Simulation summary

compound & case & method & remark & result \\
\hline
oxygen interstitial near the interface between orthorhombic Hf0.5Zr0.5O2(100) and amorphous SiO2 & 4.4 Å inside a-SiO2 from interface 1, Si coordination number 2 (q = 0) and 2 (q = -2) & TASK & one site in one model; the defect moves or rebonds away from this site; not converged with the cell's size; its depth differs with its charge; the same calculation in HSE06 missed its lab check & E(-1/-2) − Ev, orthorhombic Hf0.5Zr0.5O2 4.48 eV \\
complex of one oxygen vacancy and 2 fluorine atoms near the interface of orthorhombic-phase Hf0.5Zr0.5O2(100) on amorphous Al2O3 & 0.0 Å from interface 1 on the amorphous Al2O3 side & TASK & one site in one model; a metastable level in HSE06; the glass itself may hold the carrier; includes a wider rearrangement of the stack; involves a charge at which the stack's own anions bond to each other; the same calculation in HSE06 missed its lab check & E(+2/+1) − Ev, orthorhombic Hf0.5Zr0.5O2 0.66 eV \\